According to r²SCAN, a (211)-oriented Si12C13P surface [#82] has a surface energy of 3.47 J/m2.
At the r²SCAN level, the (111) surface of Rb3As4OBr4Cl2F7 [P1] (remark: perhaps lowered by a distortion) shows a surface energy of 0.14 J/m2.
According to r²SCAN, a (116)-oriented MgPd4Al3 surface [#139] has a surface energy of 1.46 J/m2.
According to r²SCAN, a (001)-oriented wurtzite-derived Mg2SbN3 surface (remark: may be polar) has a surface energy of 1.68 J/m2.
According to r2SCAN+rVV10, the (211) surface of Cs2TlAsTe3 [P213] has a surface energy of 0.31 J/m2.
According to r²SCAN, a (210)-oriented pyrite-type ruthenium ditelluride surface has a surface energy of 1.16 J/m2.
At the r²SCAN level, a (001)-oriented Cd2Te3O8 surface [#15] shows a surface energy of 0.35 J/m2.
According to r²SCAN, a (101)-oriented FePtAl2 surface [#123] has a surface energy of 1.93 J/m2.
According to PBEsol, a (331)-oriented W2ReTc surface [#225] has a surface energy of 3.31 J/m2.
According to r2SCAN+rVV10, a (001)-oriented ordered In0.25Ga0.75S surface [#62] has a surface energy of 0.55 J/m2.
According to r2SCAN+U, a (010)-oriented CuAuO2 surface [#14] has a surface energy of 1.10 J/m2.
At the r²SCAN level, a (010)-oriented RbSnBi surface [#20] shows a surface energy of 0.18 J/m2.
According to r²SCAN, a (10-14)-oriented Co4Rh2O9 surface [#165] (no spin) has a surface energy of 2.28 J/m2.
According to r²SCAN, a (201)-oriented Nb6PtAl surface [#200] has a surface energy of 2.34 J/m2.
According to PBEsol, a (01-14)-oriented Ti4TaB4N3 surface [#164] has a surface energy of 1.97 J/m2.
According to r²SCAN, the (0001) surface of MnSe [P63mc] (remark: may be polar) has a surface energy of 0.72 J/m2.